Computed values

| compound | space group | system | method | result |
|---|---|---|---|---|
| Li2IrCl6 | R-3 | - | rVV10 | formation energy from the elements -1.28 eV per atom |
| V5P3 | P63/mcm | neutral vanadium interstitial, 32-atom host supercell | HSE06 | DOS within ~0.4 eV of EF 0.554 states/eV per atom |